{"formula": "orthorhombic As3 Pd2 Sr3", "sg": "No. 63", "xc": "PET-MAD-S 1.6 (machine-learned potential)", "cell volume per atom [Å³ per atom]": 25}
{"formula": "monoclinic C2 Co1 La1 (010) surface", "sg": "No. 9", "case": "8.1 Å thick layer", "xc": "DFT (r2SCAN)", "ionization potential (IP) [eV]": 2.9}